First-principles data

Within PBEsol on HSE06 geometries, La incorporated on the Zr sublattice adjacent to W incorporated on the Hf sublattice in ordered Hf0.5Zr0.5O2 in Pc, No. 7 (polar orthorhombic phase, alternating Hf/Zr (001) layers, charge state -2, S = 3/2, approximately C1 symmetry) is found to have a total net spin on hafnium atoms of 0.09 electrons, a total net spin on lanthanum atoms of 0.02 electrons, a total net spin on oxygen atoms of 0.75 electrons, a total net spin on tungsten atoms of 1.93 electrons and a total net spin on zirconium atoms of 0.21 electrons.

Within r2SCAN with half a core hole, an O atom (of a hydroxyl; neighbours In at 2.18 Å (which has 5 O), In at 2.30 Å (6 O), In at 2.63 Å (6 O); H at 0.978 Å; 0.98 Å from the defect) at interstitial H (charge +1; as a hydroxyl; nearest metals Zn at 2.7 Å, In at 2.7 Å, In at 2.9 Å, Zn at 3.0 Å and In at 3.2 Å) in amorphous ternary oxide containing indium and zinc in a mole ratio of 2 to 1 (remark: such values missed their lab check; a learned potential made the glass) is found to have a change in oxygen K-edge X-ray absorption onset energy from that of the same atom without the defect of 2.11 eV and an O K-edge XANES centroid shift (same atom, with defect minus without) of 1.38 eV.

Within rev-vdW-DF2, the surface reaction SiH(ads) → H(ads) + Si(ads) on Ir(100) (remark: not checked against measurements) is found to have a reaction energy relative to isolated adsorbed species, without coadsorbate interactions of -0.14 eV.

Within HSE06, Cr incorporated on the Mg sublattice in ordered Mg0.5Zn0.5O in Pmc2_1, No. 26 (alloy with ordered site occupancies) (remark: less sure for a partly filled d or f shell; the host's gap may be too narrow; this method missed its lab check) is found to have a (+2/+1) double donor level above the valence band of 1.85 eV, a (+2/+1) double donor level below the conduction band of 2.01 eV, a (+1/0) donor level above the valence band of 3.26 eV and a donor ionization energy (+1/0) of 0.61 eV.